Calculated properties

HSE predicts that MgO4SiV (space group Imma) has a computed band gap of 3.93 eV.
r2SCAN+rVV10 gives Fm-3m MgO(100) on F-43m ZnS(110) a work per unit area to separate the interface into two free surfaces of 0.341 J/m², a shortest nearest-neighbor distance across the interface of 2.79 Å and an interface dipole potential step ΔV of -0.293 eV.
r2SCAN with HSE06 band edges predicts that Sr3Au on amorphous HfO2 (remark: a learned potential made the glass; doubtful) has a ΦBp of 4.61 eV.
r²SCAN gives the Sn/AlGaAs2 (110) contact a specific interfacial energy of 0.586 J/m².